Simulation summary

* Al2In2PAs2Sb (Cmmm): r2SCAN (remark: doubtful: the cell and its end members may not have kept one structure) In4PAs2Sb–Al4PAs2Sb mixing energy (Cmmm endmembers as reference) 68.95 meV per atom